DFT results

| compound | space group | system | functional | remark | result |
|---|---|---|---|---|---|
| Hf6Fe5Ni | C2/m, no. 12 | Co replacing Fe (Co_Fe) (site 2 of 3), substituted fraction x = 1/10 | r2SCAN meta-GGA | doubtful: the cells may be in different spin or electronic states, so their differences needn't come from the stated change | lattice constant a 7.723 Å; lattice constant b 13.35 Å; lattice constant c 4.453 Å; mean distance from the doped site to its 8 nearest neighbours 2.729 Å; change in volume per atom 1.989 % |
| CrRh8 | - | (100) film, about 8 Å thick ({110} on the underlying cubic axes) | DFT (PBEsol) | - | lattice constant a 3.748 Å; lattice constant b 7.978 Å; mean distance to the nearest neighbour 2.545 Å; height between the outermost atoms 6.490 Å |
| Ba4SnP | P4/mmm, no. 123 | - | r2SCAN meta-GGA | - | lattice constant a 5.683 Å; lattice constant c 8.035 Å |
| Cd7ZnS6Se2 | P3m1, no. 156 | - | r2SCAN meta-GGA | - | lattice constant a 4.161 Å; lattice constant c 27.20 Å |
| SnGeSeTe | R3m | - | r2SCAN meta-GGA | - | lattice constant a 4.206 Å; lattice constant c 22.06 Å |
| SbS2 | C2/m | Te substituting for S (site 1 of 4), 4.17% Te | HSE06+D3 | - | lattice constant a 15.22 Å; lattice constant b 3.916 Å; lattice constant c 11.94 Å; mean distance from the doped site to its 3 nearest neighbours 2.907 Å; change in volume per atom 2.534 % |
| CsLiCl2 | P4/nmm, no. 129 | Se replacing Cl (Se_Cl) (6-fold site), substituted fraction x = 1/16 | r2SCAN meta-GGA | - | lattice constant a 4.922 Å; lattice constant c 9.542 Å; mean distance from the doped site to its nearest neighbour 2.550 Å; change in volume per atom 1.249 % |
| CuInSn | F-43m | Ga substituting for In, 25% Ga | r2SCAN meta-GGA | - | lattice constant a 6.302 Å; mean distance from the doped site to its 4 nearest neighbours 2.644 Å; change in volume per atom -2.167 % |
| Ca2Pd2Ga | C2/c, no. 15 | - | r2SCAN meta-GGA | - | lattice constant a 9.887 Å; lattice constant b 5.689 Å; lattice constant c 7.782 Å; density 5.649 g/cm³; mean distance to the nearest neighbour 2.732 Å; β of the conventional cell 103.0 ° |
| NiTa2O6 | P42/mnm | Na substituting for Ta, 1 in 8 | r2SCAN meta-GGA | - | lattice constant a 4.679 Å; lattice constant c 9.067 Å; mean distance from the doped site to its 6 nearest neighbours 2.207 Å; change in volume per atom -2.263 % |
| BaTi2Nb2O6 | P4/mmm, no. 123 | - | r2SCAN meta-GGA | - | lattice constant a 4.106 Å; lattice constant c 8.194 Å |
| CsAgCdTe2 | I-4m2, no. 119 | Al replacing Cd (Al_Cd), substituted fraction x = 1/5 | r2SCAN meta-GGA | - | lattice constant a 4.688 Å; lattice constant c 15.80 Å; mean distance from the doped site to its 8 nearest neighbours 3.062 Å; change in volume per atom 0.967 % |
| SrCu4As2 | P42/mnm, no. 136 | Ag replacing Cu (Ag_Cu), substituted fraction x = 1/16 | r2SCAN meta-GGA | - | lattice constant a 7.666 Å; lattice constant c 3.955 Å; mean distance from the doped site to its 9 nearest neighbours 2.752 Å; change in volume per atom 1.692 % |
| Ga6Al2N3As5 | P1, no. 1 | - | r2SCAN meta-GGA | - | lattice constant a 3.681 Å; lattice constant b 6.397 Å; lattice constant c 12.17 Å |
| TaPt2Ni | Pmmn, no. 59 | Ti replacing Ta (Ti_Ta), substituted fraction x = 1/8 | r2SCAN meta-GGA | - | lattice constant a 4.426 Å; lattice constant b 5.431 Å; lattice constant c 4.797 Å; mean distance from the doped site to its 12 nearest neighbours 2.724 Å; change in volume per atom -0.401 % |
| Mn5Os | P1, no. 1 | - | r2SCAN meta-GGA | - | lattice constant a 2.562 Å; lattice constant b 4.751 Å; lattice constant c 5.882 Å; density 11.58 g/cm³; mean distance from Os to its 12 nearest neighbours 2.541 Å |